First-principles data

- 3C-silicon carbide (space group #216), magnesium dopant on a carbon site (Mg_{C}), neutral, Mg relaxed off the site, like an interstitial beside a vacancy: HSE06 (partly with r2SCAN force constants) + T-matrix and Boltzmann transport (remark: the same calculation in r2SCAN missed its lab check; may not be converged in the phonon mesh; rough, as it's largely extrapolated to long waves; from a small supercell, whose images affect the defect strongly) κph (T = 300 K, n_def = 1 × 10²¹ cm⁻³) 72.5 W/(m K)